## alpha-GaPO4 (space group P3121), +0.75% biaxial strain in the (0001) plane
PBE results
remark: doubtful: the differences between the cells may be largely numerical noise or rounding
directional harmonic mean hole mass ⟨1/m_h*⟩⁻¹: 6.155 m₀